DFT results

wurtzite cadmium selenide (P6₃mc, hexagonal), As replacing Cd / G₀W₀@r2SCAN + r2SCAN+rVV10 relaxation energies (remark: spin-orbit coupling matters here, and is left out; a charge may not be stable; not converged with the cell's size; not checked against measurements) / double donor level (+1/+2) above E_v: 0.17 eV
clean Cu(111) surface, reaction C5H9O2* + H2O → tBuCOOH + OH* at a full inhibitor layer of pivalic acid (bound by tBuCOOH → C5H9O2* + ½ H2; 3.4 per nm²), 1.48 nm² cell, gas at 10 Pa / transition-state theory on optB88-vdW//r2SCAN+rVV10 (remark: r2SCAN+rVV10 missed its lab check on layers' densities and losses; a higher saddle may lie on the way) / log10 of the net rate per site in s⁻¹ at 150 °C, for this reaction in the absence of competing ones: -2.6 / log10 of the net rate per site in s⁻¹ at 250 °C, for this reaction in the absence of competing ones: -0.9 / log10 of the net rate per site in s⁻¹ at 350 °C, for this reaction in the absence of competing ones: 0.3 / log10 of the net rate per site in s⁻¹ at 450 °C, for this reaction in the absence of competing ones: 1.1
bare Mo(110), reaction MoOCl4 → MoOCl3* + Cl* at a full inhibitor layer of 3-hexyne (bound by hexyne → C6H9* + ½ H2; 3.3 per nm²), 1.54 nm² cell / optB88-vdW//r2SCAN+rVV10 (remark: not checked against measurements; a product has no bond to the surface, and might desorb) / ΔE_r for forming the adsorbed products from the non-interacting reactants: -2.02 eV
OH-Si(111) (every atop Si site bearing one OH), etch step (*Si)3Si(OH) + HBr(g) → (*Si)3SiBr + H2O(g) (HBr replacing OH), 1.15 nm² cell / HSE06-D3(BJ)//r2SCAN+rVV10 with a CCSD(T) cluster correction (remark: not checked against measurements) / relative energy of the separated products (separated reactants = 0): -0.34 eV / energy of the adsorbed products relative to the separated reactants: -0.49 eV / energy required to desorb the volatile reaction product: 0.14 eV
Ruddlesden-Popper Ca3Sn2O7, stress-free, space group Cmc21, the ideal Ruddlesden-Popper cell's axes a ≤ b / PBEsol on r2SCAN+rVV10 geometries (remark: not checked against measurements) / average BEC of Ca along a: 2.37 e / ⟨Z*_bb⟩ of Ca: 2.37 e / mean calcium Born dynamical charge along c: 2.47 e / average BEC of Sn along a: 4.23 e / ⟨Z*_bb⟩ of Sn: 4.23 e / mean tin Born dynamical charge along c: 3.80 e
Al(CH₃)ClF(a) → Al(CH₃)F(a) + Cl(a) on the Al-terminated (110) face of Al₃Ti / harmonic transition-state theory on r2SCAN+rVV10//rev-vdW-DF2 (remark: the same calculation in rev-vdW-DF2 missed its lab check on barriers) / log10 k_fwd (s⁻¹) at 200 °C: 10.0 / log10 k_fwd (s⁻¹) at 300 °C: 10.5 / log10 k_fwd (s⁻¹) at 400 °C: 10.8 / log10 of the reverse reaction rate per site in s⁻¹ at unit coverages and 300 °C: 12.3 / log10 of the reactive sticking coefficient at 300 °C: 0.0
amorphous mixed oxide of indium, gallium and zinc in the atomic proportions 4:2:3, O atom (of a hydroxyl; neighbours In at 2.11 Å (which has 6 O), Zn at 2.17 Å (5 O), In at 2.27 Å (6 O); H at 1.003 Å; 1.0 Å from the defect) at interstitial H (charge -1; as a hydroxyl; nearest metals In at 2.6 Å, In at 2.8 Å, Zn at 2.8 Å, In at 2.9 Å and Zn at 3.0 Å) / r2SCAN ΔSCF (remark: a learned potential made the glass; it may ionize in a larger cell; metals trap two of the electrons, and in HSE06 such forms are almost never as stable as charge +1; without the cell's charged background, about 0.2 eV higher per unit of positive charge) / O 1s core-level shift (CLS) from the mean O binding energy in the pristine film: 0.53 eV
rutile magnesium fluoride, Si replacing F / DFT-r2SCAN / minimum Si–F interatomic distance in charge state +3: 1.69 Å / off-center displacement of Si (charge state +3): 1.39 Å / minimum Si–F interatomic distance in charge state +2: 1.75 Å / off-center displacement of Si (charge state +2): 1.15 Å / minimum Si–F interatomic distance in charge state 0: 2.31 Å / off-center displacement of Si (charge state 0): 0.67 Å
reactant complex (RC) for Al(CH₃)₃ + (CH₃)₃CNH₂ → Al((CH₃)₃CNH)(CH₃)₂ + CH₄ (protolysis, gas phase), singlet / ωB97X-D3(BJ) / r(H–C) for the bond made in the reaction: 2.83 Å / MBO of the H–C bond that forms in the reaction: 0.00
Al (Fm-3m), Be on Al's site at the intrinsic stacking fault on (111) / r2SCAN (VASP) / Bader charge of Be at the site nearest the fault plane: 0.3 e / minimum Be–Al separation for the site nearest the fault plane: 2.740 Å / Be off-site displacement (site nearest the fault plane): 0.04 Å / net atomic charge of Be from Bader analysis, far from the fault: 0.4 e / shortest nearest-neighbour distance d(Be–Al) at a site remote from the fault: 2.768 Å / distance of the Be atom from its ideal site in the bulk-like region far from the fault: 0.00 Å
vertical heterostructure of bottom MoSe₂ (AbA), middle WSe₂ (BcB) and top MoSe₂ (CbC) monolayers, sites lettered from the bottom, anions in capitals, strained to a common lattice / r2SCAN+rVV10 (remark: not checked against measurements) / number of electrons transferred per unit area from layer 1 to layer 2 above it: 0.31 ×10¹² cm⁻² / number of electrons transferred per unit area from layer 2 to layer 3 above it: 1.11 ×10¹² cm⁻²
phosphosilicate glass with one P to eight Si (modelled as Si32P4O74), reaction P=O + NH3 → P(NH2)-OH of one molecule with one P=O bond, at one 1.46 Å bond picked as typical, with the attacked P bonded to O at 1.46, O at 1.55, O at 1.57 and O at 1.58 Å, and the double bond's O to 1 P / r2SCAN+rVV10 (remark: barely checked against measurements; the glass is a bond-switching model; probably about 0.2 eV too low, to judge by coupled cluster on molecules) / TS energy (relative to the isolated molecule and bare glass): 1.49 eV
IGZO (P2/m, monoclinic), Mn replacing Ga, Ga and Zn ordered in rows, charge +2, spin 1, about Cs symmetry, nucleus: Mn with 5 O at 1.67 to 2.09 Å, part of the defect and with the most spin / r2SCAN on HSE06 geometries / site spin magnetisation (Voronoi-cell integration): 1.890 electrons
gaseous TeI2, name: tellurium diiodide / ωB97X-D3(BJ) / Te–I interatomic distance (central atom to ligand): 2.639 Å / θ(I–Te–I): 99 deg
bare monoclinic ZrO2(-111), Si atom (in SiH3; bonded to 3 H, and to O of the surface) of reacted Si2H6 (split into SiH3 (on O) and SiH3 (on Zr)), coverage 0.75 per nm² / r2SCAN ΔSCF on r2SCAN+rVV10 geometries (remark: not checked against measurements; other products may be lower) / Si 2p3/2 core-level shift with respect to Si bound to 3 H and another Si in gaseous Si₂H₆: -0.39 eV / initial-state Si 2p3/2 binding energy shift with respect to Si bound to 3 H and another Si in gaseous Si₂H₆: 0.61 eV / relaxation contribution to the Si 2p3/2 chemical shift, referenced to silicon bonded to 3 H and one Si in the free Si₂H₆ molecule: -1.00 eV
N diffusion in θ-CuAl₂ toward the Al-terminated (001) surface, the most weakly bound atom of an adsorbed layer of 5.5 N atoms/nm² (4 per cell), with the others left on the surface, from its most stable site up to 2.15 Å deep to that on the surface / BEEF-vdW + harmonic transition-state theory on rescaled rev-vdW-DF2 geometries and vibrations (remark: not checked against measurements; a whole plane shifted sideways, so it may depend on the slab's size; the saddle leads to a state with a displaced host atom) / log₁₀(k/s⁻¹) at 200 °C: 2.7 / log₁₀(k/s⁻¹) at 300 °C: 4.5 / log₁₀(k/s⁻¹) at 400 °C: 5.8
gas-phase dissociative electron attachment e⁻ + AlMe2(SiH3) → AlMe(SiH3)⁻ + CH3 / B2GP-PLYP-D3(BJ)//ωB97X-D3(BJ) (remark: not checked against measurements) / minimum energy thermochemically required for the reaction at 0 K: 2.11 eV
gaseous SnHMe2⁻, singlet, anion of: hydridodimethyltin / ωB97X-D3(BJ) / Sn–H interatomic distance (central atom to ligand): 1.805 Å / Sn–C interatomic distance (central atom to ligand): 2.234 Å / θ(C–Sn–C): 94 deg / θ(C–Sn–H): 94 deg
atomic Cl adlayer on Al/Co-terminated CoAl(110), 0.91 nm² cell / r2SCAN+rVV10//rev-vdW-DF2 (remark: not checked against measurements; the surface itself rearranges; the energy of spin polarization is rev-vdW-DF2's; the slab's lower magnetic state isn't used) / E_f per adsorbate at 11.0 nm⁻² (average, referenced to Cl₂(g)): -1.97 eV
NbAs (I41md), free-standing 0.69 nm thick (100) film, 4 atomic layers, with 2.4 H atoms/nm² adsorbed in an ordered layer on the top face, 300 K, current along [001] / PBEsol + non-self-consistent spin-orbit coupling on rescaled r2SCAN geometries (remark: not checked against measurements; a slightly lower magnetic state may exist) / G_ball/W: 2.41 G₀/nm / ballistic Landauer conductance per cross-sectional area G/A: 0.271 ×10¹⁵ S/m² / ballistic conductance per unit area relative to bulk: 13.5 / CRTA conductivity divided by the bulk value at identical τ: 14.2
non-crystalline In-Ga oxide of metal composition In:Ga = 1:1, O atom (bonded to 2 In and 1 Ga; to 4 In without the defect; 1.97 Å from the defect) at an O vacancy (charge +2; the missing O was bonded to 1 In and 2 Ga; nearest metals Ga at 1.8 Å, In at 2.3 Å, Ga at 2.7 Å, Ga at 2.8 Å and In at 3.2 Å) / LAK on r2SCAN geometries (remark: such values missed their lab check; a learned potential made the glass; includes a lasting rearrangement of the glass) / ¹⁷O quadrupolar coupling constant C_Q: 3.10 MHz
clean AlN(11-20), neutral Si atom on Al's site, 1.07 nm² cell / HSE06-D3(BJ)//r2SCAN+rVV10 (remark: includes a rearrangement of the surface; its k-points omit Γ, so the gap may be too wide; the reference has a trapped carrier, so it depends on that one's depth) / theoretical gap of the thin slab with its surface states (with Si in the fourth atomic layer): 1.13 eV / highest occupied level of the slab (with Si in the fourth atomic layer, relative to vacuum): -3.39 eV / lowest unoccupied level of the slab (with Si in the fourth atomic layer, relative to vacuum): -2.26 eV
monoclinic hafnium oxide, N replacing O neighboring N replacing O, charge +2, spin 1, on the O site with 3 Hf at a mean 2.08 Å and the O site with 3 Hf at a mean 2.08 Å, about C1 symmetry, nucleus: Hf with 6 O at 2.03 to 2.27 Å and 1 N at 2.33 Å, 3.11 Å from the atom with the most spin, mean of 2 alike / PBEsol on HSE06 geometries / site spin magnetisation (Voronoi-cell integration): 0.045 electrons
gas-phase dissociation Mo(OMe)4 → Mo(OMe)3 + OCH3 / B2GP-PLYP-D3(BJ)//ωB97X-D3(BJ) (remark: not checked against measurements; a ground state's spin is unsure) / BDE at 0 K: 3.32 eV
fluorine-functionalized amorphous SiO₂ at a coverage of 4.1 F/nm², RuO4 adsorbed, 1.45 nm² cell / transition-state theory on HSE06-D3(BJ)//r2SCAN+rVV10 (remark: not checked against measurements; one patch of a glass that a learned potential made; the slab has a lower form) / Arrhenius activation energy for molecular desorption (250 °C): 0.50 eV / log10 of the rate coefficient for molecular desorption in s⁻¹ at 150 °C: 9.2 / log10 of the rate coefficient for molecular desorption in s⁻¹ at 250 °C: 10.4 / log10 of the rate coefficient for molecular desorption in s⁻¹ at 350 °C: 11.1 / log10 of the rate coefficient for molecular desorption in s⁻¹ at 450 °C: 11.7
H elimination from cyclo[C(CH₂CH₃)(SiH)CHCHCHCH]* to give cyclo[C(CH₂CH₃)(Si)CHCHCHCH]* + H* on the Si-terminated (011) face of IrSi (b < a < c) / RPBE//rev-vdW-DF2 (remark: not checked against measurements) / reaction energy at infinite separation of the adsorbed species: -0.02 eV
free-standing Janus WSSe ML (2H) containing Nb at one W site / DFT-HSE06 (remark: such sites, shapes and spins missed their lab check) / d_NN(Nb–S), q = -1: 2.45 Å / Nb Bader charge, charge state -1: 1.58 e
CH₃CH(CH₃)NCHCNC(CH₂)CH₃* -> CH₃CH(CH₂)NCHCNC(CH₂)CH₃* + H* on δ-Ni₂Si(100) with Ni termination, in the b < a < c setting / harmonic transition-state theory on r2SCAN+rVV10//rev-vdW-DF2 (remark: the same calculation in rev-vdW-DF2 missed its lab check on barriers) / log10 k_fwd (s⁻¹) at 200 °C: 4.7 / log10 k_fwd (s⁻¹) at 300 °C: 5.9 / log10 k_fwd (s⁻¹) at 400 °C: 6.7 / log10 of the reverse reaction rate per site in s⁻¹ at unit coverages and 300 °C: 9.0
the gas-phase reaction Si2H6 + HF → SiH3F + SiH4 / r2SCAN-D4//PBE0-D3(BJ) (remark: not checked against measurements) / ΔH(298 K) of reaction: -120.8 kJ/mol
atomic H adlayer on the Sc/Si-terminated ScSi(010) surface (c < a < b), 1.16 nm² cell / harmonic free energies on optB88-vdW//rev-vdW-DF2 (remark: not checked against measurements; rough, and ignores reactions) / equilibrium coverage at 200 °C and 10 Pa H₂: 0.0 per nm² / equilibrium coverage at 300 °C and 10 Pa H₂: 0.0 per nm² / equilibrium coverage at 400 °C and 10 Pa H₂: 0.0 per nm²
displacement of one H₂O from [Cu(C₂H₄NO₂)(H₂O)] by C₂H₄NO₂⁻ to yield [Cu(C₂H₄NO₂)₂]⁻ in water, ligand, in any protonation state: glycinate / DLPNO-CCSD(T)/CBS//B3LYP-D4 plus ωB97M-V/SMD solvation with no outer waters (remark: the same calculation in ωB97M-V/SMD missed its lab check; the method's mean absolute error on like measurements is 9.5 log units) / common logarithm of the equilibrium binding constant at 25 °C: 7.4
w-AlN with 16.7% In on the cation sublattice, ordered as complete columns parallel to c, stress-free, Al40In8N48 cell / r2SCAN+rVV10 / stiffened longitudinal acoustic velocity along c: 9.60 km s⁻¹